Simulation summary

When Zr3RhZn2 in P4/mmm is calculated with r2SCAN meta-GGA, the imaginary part of the dielectric constant due to interband transitions at 3 eV is 10 and the imaginary part of the dielectric constant due to interband transitions at 5 eV is 9.4.